When the Mo monomer on Ru(0001) with a quarter of the first-layer atoms replaced by Bi is calculated with GGA-PBEsol (remark: not checked against measurements; a lower route may have been missed; the adatom is metastable, as it's lower once it enters or rearranges the surface; the clean slab's structure differs between functionals; the added element's arrangement is assumed), the E_a for exchange with a surface atom is 1.073 eV.
When dissociative ionization of gaseous RhO3 into RhO2 + O⁺ + 2 e⁻ by electron impact is calculated with CCSD(T)//ωB97X-D3(BJ) (remark: not checked against measurements), the minimum energy thermochemically required for the reaction at 0 K is 16.26 eV.
We ran HSE06 on r2SCAN geometries on an In atom (bonded to 5 O at 2.09 to 2.26 Å) in In-Ga-Zn oxide (amorphous, 3:1:2 metal atomic ratio) (quenched, defect-free, sample ID 6) (remark: such values missed their lab check, which had only other elements; a learned potential made the glass) and found that its indium-115 quadrupolar coupling C_Q is -245 MHz.
When the etch step CH3Cl(g) → CH3 (on 2 Cu) + Cl (on 4 Cu) (CH3Cl breaking its C-Cl bond) on clean (100) surface of copper (surface unit cell of 1.01 nm²) is calculated with RPBE//r2SCAN+rVV10 (remark: not checked against measurements), the adsorption energy of the reactant in the initial state, negative when bound is 0.19 eV and the energy of reaction, separated reactants to product is -0.53 eV.
When a free-standing 0.46 nm diameter [2-1-10] nanowire of Co (P63/mmc) (4 atoms per repeat) is calculated with RPBE on rescaled PBEsol geometries, the N(E_F) is 1.61 states/(eV atom).
We ran transition-state theory on ωB97M-V//r2SCAN+rVV10 on the reaction HfCl4 → HfCl3* + Cl* at a full inhibitor layer of (dimethylamino)trimethylsilane (bound by SiMe3(NMe2) + H* → SiC3H9* + C2H7N; 2.5 per nm²), less one molecule per cell, on a-HfO2 with an OH site density of 6.7 sites/nm² (supercell area 1.19 nm², p_gas = 10 Pa) (remark: not checked against measurements; an unconfirmed saddle; in the adsorbed product the ligand only bridges to the surface; one patch of a glass that a learned potential made; with estimated vibrations) and found that its decadic logarithm of the reverse reaction rate constant, k in s⁻¹, at 250 °C is 4.9.
When Ag on Mg's site in MgO (Fm-3m) (in its lowest form at each charge) is calculated with DD-r2SCAN (remark: the supercell may bias an open shell's anisotropy; not checked against measurements), the change in formation energy per unit tensile biaxial strain in the (001) plane for charge state +1 with the Fermi level at the valence band maximum is -84 meV/% and the formation energy change per unit tensile strain under [110] uniaxial stress, q = +1, E_F at the valence band maximum is -39 meV/%.
When an O atom (bonded to 1 In and 2 Ga at 1.84 to 2.20 Å) in In-Ga-Zn oxide (amorphous, 1:1:2 metal atomic ratio) (quenched, defect-free, sample ID 5) is calculated with LAK on r2SCAN geometries (remark: such values missed their lab check; a learned potential made the glass), the ¹⁷O C_Q is 4.69 MHz.
We ran ωB97X-D3(BJ) on the reactant complex for gas-phase abstraction from MoOF4 by SiCl3 to give MoOF3 and SiCl3F (doublet spin state) and found that its Mo–F separation for the bond that undergoes scission in the reaction is 1.85 Å, its MBO(Mo–F) for the bond broken during the reaction is 0.84, its Si-F bond distance (bond that forms during the reaction) is 2.97 Å and its Mayer bond index of the Si-F bond that the reaction creates is 0.02.
When the reaction Ga(acac)* + F* + Sn(acac)2(g) → Ga(acac)2* + SnF(acac)(g) at a top Ga atom (originally bonded to 5 F) on GaF3(01-12) surface at its five-coordinated site (surface unit cell of 2.01 nm²) is calculated with rev-vdW-DF2//r2SCAN+rVV10 (remark: not checked against measurements; a state may be metastable), the energy change on ligand uptake is 0.11 eV.
When the reaction H(g) → H(surface) on monolayer MoS2, after adsorbing 2.9 H per nm² (1.40 nm² cell) is calculated with HSE06//r2SCAN+rVV10 (remark: not checked against measurements), the mean differential reaction energy over the range from zero to this coverage is -0.69 eV.
When SiMe2Cl2 adsorbed on amorphous SiO2 with 4.1 OH per nm² (0.69 intact molecules per nm²) is calculated with rev-vdW-DF2//r2SCAN+rVV10 (remark: the same calculation in r2SCAN+rVV10 missed its lab check; one small patch, and a learned potential made the glass; the surface is metastable, as it has a lower form), the adsorption energy (negative if bound) is -0.75 eV.
We ran RPBE//rev-vdW-DF2 on MoO on Si-terminated Mo3Si(110) (remark: the same calculation in rev-vdW-DF2 missed its lab check) and found that its E_f [reference phases: Mo(s), H2O(g), H2(g)] is 0.11 eV.
When N on O's site in amorphous In-Ga oxide (In:Ga = 1:2) (at an O site originally bonded to Ga at 1.86 Å, Ga at 1.87 Å, Ga at 2.06 Å) is calculated with r²SCAN (remark: a learned potential made the glass; not checked against measurements, and a related check on crystals missed; a single hole may be bound too weakly; one site in one model), the (1+/0) donor level below the conduction band is 1.15 eV, the (0/1-) acceptor level below the conduction band is 0.70 eV, the (1+/0) donor level above the valence band is 0.62 eV and the (0/1-) acceptor level above the valence band is 1.07 eV.
We ran scalar-relativistic ωB97M-V on an isolated neutral Si–S atom pair (lowest state found, E(AB) − E(A) − E(B)) (remark: not checked against measurements) and found that its interatomic potential energy U(r) at r = 0.4 Å is 1099.7 eV, its interatomic potential energy U(r) at r = 0.45 Å is 807.7 eV, its interatomic potential energy U(r) at r = 0.5 Å is 594.9 eV, its interatomic potential energy U(r) at r = 0.6 Å is 340.3 eV, its interatomic potential energy U(r) at r = 0.7 Å is 208.6 eV and its interatomic potential energy U(r) at r = 0.8 Å is 134.9 eV.
When the gas-phase reaction Sn(OEt)4 + NH3 → Sn(NH2)(OEt)3 + EtOH is calculated with transition-state theory on CCSD(T)//PBE0-D3(BJ) (remark: not checked against measurements; the saddle lies below the separated products; the barrier from the reactants' complex may be much higher), the log10(k′/s⁻¹), with k′ the pseudo-first-order rate constant at 100 Pa co-reactant and 200 °C is 0.5, the log10(k′/s⁻¹), with k′ the pseudo-first-order rate constant at 100 Pa co-reactant and 300 °C is 0.8 and the log10(k′/s⁻¹), with k′ the pseudo-first-order rate constant at 100 Pa co-reactant and 400 °C is 1.1.